Computed values

## (1 0 0)-oriented SrTe₃ surface (P4̄2₁m, #113), t_film = 15.5 Å
vdW-DF3-opt1 results
remark: doubtful: it includes the strain energy of another functional's geometry
specific surface energy: 0.29 J/m2

## (112̄0)-oriented Zn₄Rh₂GeSi surface (P6̄m2, #187), t_film = 10.2 Å
PET-OMat-S (machine-learned potential) results
remark: doubtful: the cells may differ in a second way, such as a distortion that only some of them made, so their differences needn't come from the stated change
specific surface energy: 1.14 J/m2